DFT results

Formula & Case & Theory & Remark & Frequency of the a-polarised soft phonon [cm-1] & Soft phonon frequency for polarization along b [cm-1] & Soft-mode frequency along the c axis [cm-1] & a-axis soft-mode contribution normalized to the a-axis ionic dielectric constant & Proportion of the ionic dielectric response along b arising from the soft phonon & Relative weight of the soft mode in the phonon part of the permittivity (E ∥ c) \\
\hline
MgO (halite structure) & (001) layer strained to match the TiN lattice in plane, I4/mmm symmetry, referred to pseudocubic axes a ≤ b & LDA & the same calculation in r2SCAN+rVV10 missed its lab check; functionals give different space groups; r2SCAN+rVV10 missed a lab check of how strain shifts anatase's soft mode & 405 & 405 & 421 & 1 & 1 & 1 \\
rutile TiO2 with 1 Sc for Ti and 1 Ta for Ti in 16 formula units & lowest arrangement found, stress-free, space group Fmm2, the ideal rutile cell's axes a ≤ b & r2SCAN+rVV10 & this method missed its lab check; functionals disagree on how polar it is; the cell is polar, so this may be a frozen ferroelectric's response; its symmetry isn't settled; undoped rutile TiO2 comes out much too soft & 16 & 16 & 46 & 0.56 & 0.56 & 0.79 \\
rutile cell of 8 TiO₂ formula units with 2 Ti replaced with Al and 1 O atom removed & lowest-energy arrangement considered, -1% biaxial epitaxial strain, (101) film, SG P1, axes as in ideal rutile & PBEsol & the same calculation in r2SCAN+rVV10 missed its lab check; r2SCAN+rVV10 missed a lab check of how strain shifts anatase's soft mode; undoped rutile TiO2 comes out much too soft & 266 & 266 & 127 & 0.17 & 0.12 & 0.23 \\
rutile TiO₂ codoped with 1 B_Ti and 1 Ta_Ti per 8 f.u. & most stable ordering identified (P1), optimized at zero stress, undistorted rutile axes labeled so that a ≤ b & r2SCAN+rVV10 & this method missed its lab check; the cell is polar, so this may be a frozen ferroelectric's response; undoped rutile TiO2 comes out much too soft & 49 & 49 & 248 & 0.30 & 0.15 & 0.51 \\
anatase TiO₂ supercell of 16 formula units with 2 Ti replaced by Er and 1 O vacancy & lowest-energy config. found, stress = 0, SG Pm, ideal anatase axes a ≤ b & LDA & the same calculation in r2SCAN+rVV10 missed its lab check; the anatase cell is probably only metastable; functionals disagree on whether it's polar; the cell is polar, so this may be a frozen ferroelectric's response & 34 & 73 & 311 & 0.62 & 0.17 & 0.13 \\
Sr-doped anatase TiO₂ with 1 Sr on the Ti sublattice and 2 H at interstitial sites per 8 f.u. & stress-free P2 structure, lowest-energy arrangement identified, parent anatase axes, a ≤ b & PBEsol & the same calculation in r2SCAN+rVV10 missed its lab check & 249 & 249 & 249 & 0.10 & 0.10 & 0.14 \\
(111) superlattice composed of the perovskites SrTiO₃ and SrSnO₃ & 2 and 2 cation planes in turn, stress-free, space group Pc, pseudocubic axes a ≤ b ≤ c & LDA & the same calculation in r2SCAN+rVV10 missed its lab check; omits the quantum motion that keeps real SrTiO3 non-polar & 148 & 194 & 194 & 0.11 & 0.16 & 0.16 \\
rutile-type TiO₂–GeO₂ superlattice with (110) interfaces & 3 and 1 cation planes in turn, stress-free, space group Pmmm, the ideal rutile cell's axes a ≤ b & PBEsol & the same calculation in r2SCAN+rVV10 missed its lab check; undoped rutile TiO2 comes out much too soft & 78 & 78 & 40 & 0.13 & 0.13 & 0.76 \\
perovskite BaTiO3 with 1 Ti for Ba and 1 Ba vacancy in 8 formula units & lowest arrangement found, stress-free, space group Pm, pseudocubic axes a ≤ b ≤ c & LDA & the same calculation in r2SCAN+rVV10 missed its lab check; the cell is polar, so this may be a frozen ferroelectric's response & 81 & 200 & 172 & 0.31 & 0.23 & 0.12 \\
rutile cell of 16 TiO₂ formula units with 1 Ti replaced with Pb and 1 O atom removed & most stable of the configurations tested, unstressed, monoclinic Cm, axes as in ideal rutile with a ≤ b & LDA & the same calculation in r2SCAN+rVV10 missed its lab check; the rutile cell is partly reconstructed; the rutile cell can't hold a distortion that may lower it; the cell is polar, so this may be a frozen ferroelectric's response; undoped rutile TiO2 comes out much too soft & 165 & 165 & 62 & 0.31 & 0.31 & 0.46 \\
Al-doped anatase TiO₂ with 1 Al on the Ti sublattice and 1 Li at interstitial sites per 16 f.u. & stress-free C2 structure, lowest-energy arrangement identified, parent anatase axes, a ≤ b & PBEsol & the same calculation in r2SCAN+rVV10 missed its lab check & 200 & 200 & 310 & 0.11 & 0.11 & 0.11 \\
rutile-type TiO₂–ZrO₂ superlattice with (100) interfaces & 2 and 1 cation planes in turn, stress-free, space group Pnn2, the ideal rutile cell's axes & PBEsol & the same calculation in r2SCAN+rVV10 missed its lab check; the rutile cell can't hold a distortion that may lower it; the cell is polar, so this may be a frozen ferroelectric's response; undoped rutile TiO2 comes out much too soft & 168 & 160 & 246 & 0.36 & 0.27 & 0.61 \\
Hf-site co-substituted SrHfO₃ perovskite (1 Sc + 1 Nb, 8-f.u. cell) & minimum-energy configuration among those sampled, fully optimized, P1̄ symmetry, a ≤ b ≤ c in pseudocubic notation & PBEsol & the same calculation in r2SCAN+rVV10 missed its lab check & 120 & 100 & 179 & 0.12 & 0.11 & 0.10 \\
rutile cell of 16 TiO₂ formula units with 2 Ti replaced with Al and 1 O atom removed & lowest-energy arrangement considered, +1% biaxial epitaxial strain, (100) film, SG P1, axes as in ideal rutile & PBEsol & the same calculation in r2SCAN+rVV10 missed its lab check; the rutile cell can't hold a distortion that may lower it; the cell is polar, so this may be a frozen ferroelectric's response; r2SCAN+rVV10 missed a lab check of how strain shifts anatase's soft mode; undoped rutile TiO2 comes out much too soft & 81 & 81 & 104 & 0.34 & 0.45 & 0.27 \\
a (110) superlattice of rutile TiO2 and HfO2 & 1 and 3 cation planes in turn, stress-free, space group Pm, the ideal rutile cell's axes a ≤ b & PBEsol & the same calculation in r2SCAN+rVV10 missed its lab check; the cell is polar, so this may be a frozen ferroelectric's response; undoped rutile TiO2 comes out much too soft & 193 & 193 & 246 & 0.25 & 0.25 & 0.18 \\
Ti-site co-substituted SrTiO₃ perovskite (1 In + 1 Ta, 4-f.u. cell) & lowest-energy configuration found, zero stress, space group P1, pseudocubic axes with a ≤ b ≤ c & r2SCAN+rVV10 & this method missed its lab check; the cell is polar, so this may be a frozen ferroelectric's response; omits the quantum motion that keeps real SrTiO3 non-polar & 117 & 32 & 91 & 0.14 & 0.14 & 0.19 \\
(110) superlattice composed of the perovskites SrTiO₃ and SrZrO₃ & 1/1 periodicity in cation planes, mechanically free, P21 space group, pseudocubic axes chosen so that a ≤ b & LDA & the same calculation in r2SCAN+rVV10 missed its lab check; the cell is polar, so this may be a frozen ferroelectric's response; omits the quantum motion that keeps real SrTiO3 non-polar & 100 & 143 & 147 & 0.17 & 0.14 & 0.25 \\
perovskite compound CaTiO₃ & (001) film at +3% biaxial strain, space group Pmn21, pseudocubic axes a ≤ b & r2SCAN+rVV10 & this method missed its lab check; the cell is polar, so this may be a frozen ferroelectric's response; r2SCAN+rVV10 missed a lab check of how strain shifts anatase's soft mode & 132 & 132 & 157 & 0.11 & 0.11 & 0.15 \\
perovskite (BaZrO₃)_8 containing 2 substitutional Ca at Ba positions & stress-free Pmm2 phase, one quasi-random configuration, a ≤ b ≤ c in the pseudocubic frame & r2SCAN+rVV10 & this method missed its lab check; the perovskite cell's tilts and polarity may come from its cation order; the cell is polar, so this may be a frozen ferroelectric's response & 63 & 141 & 73 & 0.30 & 0.24 & 0.13 \\
rutile TiO2 & (100) film strained 50% of the way to the lattice of MoO2, space group Pnnm, the ideal rutile cell's axes & r2SCAN+rVV10 & this method missed its lab check; r2SCAN+rVV10 missed a lab check of how strain shifts anatase's soft mode; undoped rutile TiO2 comes out much too soft & 130 & 108 & 149 & 0.98 & 0.99 & 1 \\
Ba₂HfO₄ (Ruddlesden-Popper) & +2% biaxially strained (001) film, I4/mmm structure, axes as in the high-symmetry RP parent cell, a ≤ b & r2SCAN+rVV10 & this method missed its lab check; functionals give different space groups; r2SCAN+rVV10 missed a lab check of how strain shifts anatase's soft mode & 91 & 91 & 143 & 0.69 & 0.69 & 0.35 \\
a (001) superlattice of rutile TiO2 and GeO2 & 3 and 3 cation planes in turn, stress-free, space group Amm2, the ideal rutile cell's axes a ≤ b & PBEsol & the same calculation in r2SCAN+rVV10 missed its lab check; the cell is polar, so this may be a frozen ferroelectric's response; undoped rutile TiO2 comes out much too soft & 112 & 112 & 371 & 0.32 & 0.32 & 0.81 \\
In-doped anatase TiO₂ with 1 In on the Ti sublattice and 1 H at interstitial sites per 8 f.u. & lowest-energy arrangement identified, unstressed, Cm, a ≤ b in the ideal anatase setting & r2SCAN+rVV10 & this method missed its lab check & 107 & 59 & 117 & 0.38 & 0.18 & 0.12 \\
perovskite compound KTaO₃ & biaxially strained (001) film, ε = +1%, Amm2 structure, pseudocubic axes apc ≤ bpc & PBEsol & the same calculation in r2SCAN+rVV10 missed its lab check; the cell is polar, so this may be a frozen ferroelectric's response; r2SCAN+rVV10 missed a lab check of how strain shifts anatase's soft mode; the soft mode is very sensitive to the pseudopotentials & 120 & 120 & 134 & 0.52 & 0.53 & 0.78 \\